Computed values

- Pb2V2O7 (C2/c): G₀W₀@r²SCAN (with r²SCAN's spin-orbit coupling added) smallest direct bandgap in single-shot GW (G₀W₀) with spin–orbit effects 4.33 eV, calculated energy of the minimum direct gap above E_g in G₀W₀ with SO coupling 0.02 eV
- Bi3CdO5I (No. 4): G₀W₀@r²SCAN (with r²SCAN's spin-orbit coupling added) smallest direct bandgap in single-shot GW (G₀W₀) with spin–orbit effects 3.01 eV, calculated energy of the minimum direct gap above E_g in G₀W₀ with SO coupling 0.00 eV
- huntite-type YSc3(BO3)4: G₀W₀@r²SCAN (with r²SCAN's spin-orbit coupling added) smallest direct bandgap in single-shot GW (G₀W₀) with spin–orbit effects 8.10 eV, calculated energy of the minimum direct gap above E_g in G₀W₀ with SO coupling 0.22 eV
- Bi2Ti3Sb2O12 (No. 146): G₀W₀@r²SCAN (with r²SCAN's spin-orbit coupling added) smallest direct bandgap in single-shot GW (G₀W₀) with spin–orbit effects 3.84 eV, calculated energy of the minimum direct gap above E_g in G₀W₀ with SO coupling 0.08 eV